Within DFT-r2SCAN, a complex of a Si-for-Hf substitution and a N-for-O substitution (SiHf–NO) in ferroelectric orthorhombic hafnium dioxide (charge +1, at a 3-fold site of O, C1 symmetry, local vibrational mode: the 2nd highest of 3, mainly a stretch of O-Si) is found to have a squared amplitude of the normalised mass-weighted eigenvector on one O atom at a distance of 1.66 Å from the defect Si of 0.56, a mode kinetic energy fraction on the defect Si of 0.23, a squared amplitude of the normalised mass-weighted eigenvector on one O atom at a distance of 1.71 Å from the defect Si of 0.08 and a squared amplitude of the normalised mass-weighted eigenvector on one O atom at a distance of 1.67 Å from the defect Si of 0.04.
an O vacancy near the interface of a-SiO2 on ML MoS2 (8.0 Å into the amorphous SiO2 from interface 1, total charge 0, reaction: Si-Si + H2 → Si-H + H-Si) was studied in HSE06+D3(BJ) (remark: one path at one site in one model; may include a change elsewhere in the stack; not checked against measurements), where its Ea (forward) equals 2.13 eV, its energy of the transition state relative to the final state equals 3.11 eV and its total-energy change from initial to final state equals -0.98 eV.
A Si vacancy with added 2 H (charge 0; 3.0 Å into the 4H-SiC from the interface at the Si face (0001) of 4H-SiC; nearest its centre are H at 0.9 Å, H at 0.9 Å and C at 1.9 Å) in a stack of SiO2/4H-SiC (polar faces) was studied in PBEsol on HSE06 geometries (remark: atoms' shifts narrowly missed their lab check; one small model of the interface), where its initial-state shift in the 1s binding energy of one carbon atom caused by the defect centered 3.5 Å away equals 0.04 eV and its initial-state shift in the 1s binding energy of one carbon atom caused by the defect centered 3.7 Å away equals 0.01 eV.
Within DFT-r2SCAN, V migration by the vacancy mechanism in Ti5Si3 (space group P63/mcm) (on Ti's site, paired with a vacancy of Ti) is found to have a local magnetic moment on V in the transition state of 0 μB, a transition-state relaxation volume of -1.5 Å^3, a d_min(V-Ti) at the TS of 2.52 Å and a d_min(V-Si) at the TS of 2.54 Å.
The band of the bend of CH bonded to two C and Co (mixed with the bend of CH bonded to two C; the 2nd highest in wavenumber of 3 such; 2 modes per cell) at the reacting site after the step aniline → NHPh* + H* (aniline dissociates at a bond to H) on bare Co(0001) surface (supercell cross-section 0.8 nm²) was studied in DFT-PBEsol (remark: such values missed their lab check in r2SCAN+rVV10; the product may have lower forms), where its intensity-weighted harmonic frequency ΣI_iω_i/ΣI_i equals 1059 cm-1.
Within optB86b-vdW on r²SCAN geometries, vacancy-mediated migration of Pt in hafnium diboride (HfB2) (space group P6/mmm, No. 191) (substituting for Hf, as a complex with a vacant Hf site) (remark: the same calculation in r2SCAN missed its lab check; may not be converged with the cell's size; an upper bound) is found to have a diffusion activation energy at constant vacancy concentration of 4.31 eV.
gaseous ReO(NMe2) (name: (dimethylamido)oxorhenium) was studied in binary-encounter-Bethe (BEB) theory on G0W0 levels//ωB97X-D3(BJ) (remark: not checked against measurements), where its σ_ion (total, electron impact, 50 eV) equals 15.3 Å², its σ_ion (total, electron impact, 70 eV) equals 16.1 Å², its σ_ion (total, electron impact, 100 eV) equals 15.7 Å², its σ_ion (total, electron impact, 200 eV) equals 12.5 Å², its σ_ion (total, electron impact, 500 eV) equals 7.42 Å² and its σ_ion (total, electron impact, 1000 eV) equals 4.52 Å².
antipolar orthorhombic (Pbca) HfO2 with Li on 6.25% of the cation sites and compensating vacancies on 4.69% of the O sites (stress-free, one quasi-random Hf30Li2O61 cell) was studied in DFT (LDA) (remark: not checked against measurements), where its smallest pseudocubic lattice constant equals 4.936 Å, its middle pseudocubic lattice parameter equals 5.039 Å and its longest cell edge in the pseudocubic setting equals 5.157 Å.
Within DFT-PBEsol, the close-packed A-step edge (square microfacet) on the (111) face of nickel (Ni) (space group Fm-3m, No. 225) (7-fold coordinated Ni atom (neighbors within 2.94 Å) on the stepped (112) surface with 5.7 Å wide terraces and unreconstructed single-layer steps) is found to have an outward displacement from the bulk position normal to the vicinal surface of -0.12 Å, a mean bond strain with respect to the bulk crystal of -1.9 %, an εd − EF (occupied states only) of -1.67 eV and an atomic moment μat of 0.74 μB.
Within harmonic transition-state theory on rev-vdW-DF2, cyclo[CCH2CH2CHCHCH2CH2CH]* + O* → cyclo[CCH2CH2CHCHCH2CHCH]* + OH* on Rh(100) (remark: this method missed its lab check on barriers) is found to have a log10 of the forward rate constant in s⁻¹ at 200 °C, per site at unit coverages of 2.8, a log10 of the forward rate constant in s⁻¹ at 300 °C, per site at unit coverages of 4.5, a log10 of the forward rate constant in s⁻¹ at 400 °C, per site at unit coverages of 5.7 and a common logarithm of the rate constant of the back reaction in s⁻¹ per site, at 300 °C and unit coverages of -0.5.
Within ωB97X-D3(BJ), the gas-phase ligand exchange ScCp3 + AlCl3 → ScCp2Cl + AlCpCl2 is found to have a R_Sc–C (reacting bond in reactant 1) of 2.51 Å, a Mayer bond order in reactant 1 of the Sc–C bond involved in the reaction of 1.66, a q_Hirshfeld(Sc) in the first reactant of 0.43 e, a reacting Al-Cl bond distance in reactant 2 of 2.07 Å, an Al–Cl Mayer bond order in the second reactant (reacting bond) of 1.27 and a Hirshfeld partial charge on the Al atom of the second reactant of 0.54 e.
Within r²SCAN ΔSCF on r²SCAN+rVV10 geometries, a surface F atom (bonded to Al; level with the adsorbate-free surface's top heavy atom; one of 2 alike) beside reacted SiH2Cl2 (split into ClH2Si (on Al and F) and Cl (on Al)) on AlN(0001), with three F for every four top Al atoms (coverage 1.00 per nm²) (remark: its lab check passed, but had no case like this; the slab has an unscreened polarization field; the slab's own field lowers the top's lines by roughly 0.55 eV against the substrate's; other products may be lower) is found to have a F 1s core-level binding energy (CLBE, from the surface's pre-adsorption vacuum level, aligned to one measured peak) of 690.15 eV.
a slab model of the tetragonal Hf0.5Zr0.5O2 (100) surface (P42/nmc, free-standing, 8 cation layers) (Miller indices referred to a 3.6 × 3.6 × 5.2 Å cell, alternating Hf and Zr planes, 1 O adsorbed as peroxide per 37 Å² cell on each surface) was studied in r²SCAN+rVV10 (remark: not checked against measurements; it may have no barrier to the lower form; only metastable), where its mean bond length in cation plane 1 from the higher-E_vac surface equals 2.099 Å, its mean bond length in cation plane 2 from the higher-E_vac surface equals 2.169 Å, its mean bond length in cation plane 3 from the higher-E_vac surface equals 2.164 Å, its mean bond length in cation plane 4 from the higher-E_vac surface equals 2.157 Å, its mean bond length in cation plane 5 from the higher-E_vac surface equals 2.157 Å and its mean bond length in cation plane 6 from the higher-E_vac surface equals 2.163 Å.
A freestanding 0.66 nm (100) film of tantalum(III) nitride (TaN) (space group Fm-3m, No. 225) (3 atomic layers thick, [011] transport at 300 K, states projected onto atom-centered spheres) was studied in DFT-r2SCAN, where its G_layer/G_total (ballistic, layer 1 from the top, Ta/N) equals 34.5 % and its G_layer/G_total (ballistic, layer 2 from the top, Ta/N) equals 30.9 %.
the reaction CH3CH2I* → CH3CHI* + H* on Ru(0001) precovered with 4.9 C2H5 per nm² (1.02 nm² cell) was studied in optB88-vdW//rev-vdW-DF2 (remark: the same calculation in rev-vdW-DF2 missed its lab check on clean surfaces' barriers; the layer has a lower arrangement that the search missed; the barrier may be too high, as the path starts above the reactants' lowest state; the layer rearranges into a higher form than its reference, and a lower one may exist; the search may have missed a lower arrangement of the layer; a reactant or product has no intact minimum), where its forward activation barrier from the adsorbed reactant equals 1.48 eV and its ETS relative to the gas-phase reactant equals 0.58 eV.
Within r²SCAN+rVV10, the reaction Al(CH3)2* → AlCH3* + CH3* (decomposition of an adsorbed fragment; the group's CH3 moves to a surface Ga atom that is bonded to its site, and its Al atom bonds to a surface Ga atom that is bonded to its site) at two bonded surface atoms (Ga-CH3 and Sb-Al(CH3)2) on otherwise uncovered (110) surface of GaSb (periodic surface cell, 1.58 nm²) (remark: the surface rearranged as it relaxed) is found to have a d(C–Ga) at the TS (bond formed) of 2.04 Å, a d(Al–Ga) at the TS (bond formed) of 2.67 Å, a transition-state interatomic distance of the Al–C bond broken in the reaction of 2.70 Å and a lower bound on the imaginary vibrational wavenumber of the transition state of 77 cm-1.
The band of the O-H stretch of OH bonded to Si and Zr (one mode per cell) at the reacting site after the step Zr-O-H* + Hf(NMe2)4 → Zr-O-Hf(NMe2)3* + HNMe2 (earlier: ZrCl4 binds at O-H and loses Cl as HCl, then H2O replaces the grafted group's Cl with OH, releasing HCl (three times)) on α-cristobalite SiO2(101) with 4.9 single silanols per nm² (1.6 nm² cell) was studied in r²SCAN+rVV10 (remark: the product may have lower forms), where its average length of the stretching bonds equals 0.973 Å and its bond-parallel Cartesian force constant k∥ between the two bonded atoms equals 44.8 eV/Å².
Within DFT-r2SCAN, an O atom (bonded to 3 In at 2.11 to 2.17 Å) in amorphous In-Ga oxide (In:Ga = 3:1) (defect-free, quenched sample 6) (remark: such values missed their lab check; a learned potential made the glass) is found to have a ¹⁷O quadrupolar coupling constant C_Q of 4.44 MHz and a quadrupole asymmetry parameter η of 0.57.
Within G0W0@ωB97X-D3(BJ)//ωB97X-D3(BJ), gaseous ZnMe(OAc) (name: (acetato)(methyl)zinc) (remark: not checked against measurements) is found to have a BE of occupied level 2 (levels counted from the highest, degeneracies grouped) of 10.8 eV, a BE of occupied level 3 (levels counted from the highest, degeneracies grouped) of 11.2 eV, a BE of occupied level 4 (levels counted from the highest, degeneracies grouped) of 12.5 eV, a BE of occupied level 5 (levels counted from the highest, degeneracies grouped) of 13.7 eV, a BE of occupied level 6 (levels counted from the highest, degeneracies grouped) of 13.8 eV and a BE of occupied level 7 (levels counted from the highest, degeneracies grouped) of 14.0 eV.
Within CCSD(T)//ωB97X-D3(BJ), the gas-phase ion-pair formation e⁻ + SiCl2(NMe2)2 → SiCl2(NMe2)⁻ + NMe2⁺ (rearranged) + e⁻ (remark: not checked against measurements) is found to have a thermodynamic threshold (T = 0 K) of 7.71 eV.
the aqueous cleavage of the Si-O bond of Si(OH)3-OC(O)CH3 (a cluster model of deposited SiO2) by OH⁻ (with 3 extra explicit water molecules and 1 M etchant, via an associative route) was studied in B3LYP-D4/C-PCM (remark: this method missed its lab check), where its Gibbs free energy at 25 °C of the upper point relative to the lower point (points taken from the ωB97M-V barrier) equals 64.8 kJ/mol.
B–O bond scission by HF(aq) in the B(OH)2-OSi(OH)3 cluster model of borosilicate glass (4 additional explicit water molecules, 1 M etchant, associative pathway, not the lowest path found) was studied in PBE0-D3(BJ)/SMD//B3LYP-D4 (remark: this method missed its lab check), where its ΔG‡(25 °C, largest rise from reactants or any earlier minimum) equals 48.2 kJ/mol.
a single Ni adatom on bare WC(0001), ending in W was studied in RPBE (remark: the same calculation in r2SCAN+rVV10 missed its lab check on metal adatoms), where its energy change on adsorbing an isolated atom on the surface (negative if bound) equals -4.109 eV.
Within transition-state theory on rev-vdW-DF2 with r²SCAN+rVV10's prefactor, one Si atom adsorbed on a monolayer of h-BN (remark: the same calculation in r2SCAN+rVV10 missed its lab check on barriers) is found to have an adatom hop rate per path along the easy diffusion direction at 25 °C of 1.1e+06 s⁻¹, an adatom hop rate per path along the easy diffusion direction at 100 °C of 2.9e+07 s⁻¹, an adatom hop rate per path along the easy diffusion direction at 250 °C of 1.2e+09 s⁻¹ and an adatom hop rate per path along the easy diffusion direction at 400 °C of 9.7e+09 s⁻¹.
A complex of a N-for-O substitution and a N-for-O substitution (NO–NO) in anatase titanium(IV) oxide (space group I4_1/amd, No. 141) (charge -1, spin 1/2, about C1 symmetry, nucleus: N with 3 Ti at 1.96 to 2.05 Å, part of the defect and with the most spin) was studied in PBEsol on HSE06 geometries (remark: this charge is never the stable one), where its ¹⁴N Fermi contact hyperfine constant equals 12.4 MHz, its ¹⁴N anisotropic hyperfine constant b (A∥ = a + 2b) equals 26.7 MHz, its quadrupolar coupling constant CQ for nitrogen-14 equals 4.98 MHz and its ∫(ρ↑ − ρ↓) dV over the atom's Voronoi cell equals 0.618 electrons.
An In atom (neighbours O at 2.13, 2.13, 2.20, 2.30 and 2.40 Å; H at 1.86 Å; nearest metal Ga at 2.93 Å; 1.86 Å from the defect) at an O vacancy with one H 2.8 Å away (charge -1; as H on metal; the missing O was bonded to 3 In; the metals nearest to the vacant site are In at 1.6 Å, In at 1.8 Å, In at 2.3 Å, In at 3.2 Å and Ga at 3.6 Å) in amorphous mixed oxide of indium, gallium and zinc in the atomic proportions 3:1:1 was studied in DFT-r2SCAN (remark: not checked against measurements; a learned potential made the glass; it may ionize in a larger cell; metals trap two of the electrons, and in HSE06 such forms are almost never as stable as charge +1; without the cell's charged background, about 0.2 eV higher per unit of positive charge; with the core hole its sign may differ), where its In 1s XPS binding energy shift (initial-state approximation) referenced to the mean of all In sites in the defect-free film equals 0.30 eV and its In 1s BE shift (initial state only, same atom, defective minus pristine) equals -0.15 eV.
A complex of a Mg-for-Zn substitution and a Li-for-Zn substitution (MgZn–LiZn) in wurtzite zinc monoxide (charge 0, spin 1/2, about Cs symmetry, nucleus: O with 3 Zn at 2.01 to 2.02 Å, with the most spin) was studied in DFT-HSE06, where its smallest-magnitude principal value of the ¹⁷O hyperfine tensor equals 64.8 MHz, its ¹⁷O principal hyperfine coupling constant (middle by magnitude) equals 64.9 MHz, its ¹⁷O HFC principal value Aii (greatest in magnitude) equals -270 MHz and its A_iso^core(¹⁷O) equals 96.5 MHz.
Within DFT-PBEsol, the open [11-2] step on the (111) surface of platinum (Pt) (space group Fm-3m, No. 225) (non-reconstructed (354) vicinal slab, 1 ML step height, 11.1 Å terrace width) (remark: the same calculation in r2SCAN+rVV10 missed its lab check) is found to have a step energy per repeat unit along the edge of 730 meV and an E_step per unit length of 152.1 meV/Å.
the surface reaction SiCl4* → SiCl3* + Cl* on silicon-terminated tetragonal MoSi2(112) precovered with 8.1 CO/nm² (cell cross-section 1.24 nm^2) was studied in r²SCAN+rVV10//rev-vdW-DF2 (remark: the same calculation in rev-vdW-DF2 missed its lab check on clean surfaces' barriers; the surface itself rearranges; the layer rearranges into a lower form than its reference; an adsorbed state may be short-lived; the layer has a lower arrangement that the search missed; counts from the reactant's rearranged layer; the top may be too high, as its layer is in a higher form than the reactant's; may include a further rebuilding of the surface), where its forward activation barrier from the adsorbed reactant equals 1.38 eV.
Within DD-RSH-CAM, an Au-for-Ga substitution (AuGa) in 3C-gallium monophosphide (remark: may be too deep) is found to have a photoluminescence linewidth at 300 K for recombination of a valence-band hole with the defect in charge state -2 of 0.22 eV.
A complex of a Ge-for-Al substitution and a Cl-for-O substitution (GeAl–ClO) in α-aluminium oxide (charge -1, spin 1/2, about C1 symmetry, nucleus: O with 4 Al at 1.86 to 1.99 Å, 2.81 Å from the atom with the most spin) was studied in r²SCAN on HSE06 geometries (remark: in a test radical the isotropic part was over 25% off the all-electron value), where its isotropic hyperfine interaction with the oxygen-17 nucleus equals -57.8 MHz and its ¹⁷O dipolar hyperfine coupling T (A∥ = a_iso + 2T) equals -5.59 MHz.
substitutional tungsten on an titanium site in a-TiB2 (mean across local environments, one per site) was studied in RPBE on r²SCAN geometries (remark: not checked against measurements; a learned potential made the glass; some hops differ from the host atom's; sites were chosen for an easy hop of the host's atom), where its impurity–vacancy binding energy with a neighboring V_Ti (positive values mean attraction) equals 0.03 eV and its vacancy-hop activation energy relative to Ti self-diffusion (migration barrier difference minus binding energy) equals 0.86 eV.